Formula  Space group  Case  Functional  Remark  Defect formation energy [eV]
wurtzite GaN  -  neutral Ga interstitial (Ga_i), biaxially strained by +0.75% in the (0001) plane, supercell of 36 atoms, nitrogen-rich  PW91  doubtful: it includes the strain energy of another functional's geometry  9.67
BaSrHf2O6  #65  neutral missing O atom (v_O) (site 2 of 2), 30-atom supercell, elemental reference states  optB88-vdW  doubtful: it includes the strain energy of another functional's geometry  7.36
IrSn  #164  neutral missing Ir atom (v_Ir), 36-atom supercell, Ir-rich conditions  GGA-PBE  doubtful  0.48
IrCu7  #123  neutral missing Cu atom (v_Cu) (site 2 of 4), 32-atom supercell, Cu-rich conditions  PET-OMAD-S (machine-learned potential)  -  1.63
MgSb2O6  #136  neutral missing Mg atom (v_Mg), 36-atom supercell, elemental reference states  SevenNet-0 (machine-learned potential)  -  8.94
AsSbSTe2  -  neutral missing Sb atom (v_Sb) in a sheet, +1.6% in-plane biaxial strain, 35-atom supercell, referenced to the pure elements  LDA  -  1.69
rutile-type SiO2  -  neutral O interstitial (O_i), biaxially strained by -3.6% in the (001) plane, supercell of 24 atoms, silicon-rich  GGA-PBEsol  doubtful: it includes the strain energy of another functional's geometry  9.65
Ti2BSn  #194  neutral missing Ti atom (v_Ti), 32-atom supercell, elemental reference states  SCAN  doubtful: it includes the strain energy of another functional's geometry  5.48
Nb3CN2  #187  neutral N-on-C antisite defect (N_C), 24-atom supercell, elemental reference states  GGA-PBEsol  -  -2.24
ReO3-type AlF3  -  neutral missing F atom (v_F), 32-atom supercell, F-rich conditions  SevenNet-0+D3(BJ) (machine-learned potential)  -  6.23
ordered Ta0.5Nb0.5N  #8  neutral missing Ta atom (v_Ta) (3-fold site), 24-atom supercell, elemental reference states  MACE-MPA-0 (machine-learned potential)  -  1.95
GaAl2As3  #12  neutral As-on-Al antisite defect (As_Al), 30-atom supercell, elemental reference states  GGA-PBE  doubtful: it includes the strain energy of another functional's geometry  0.79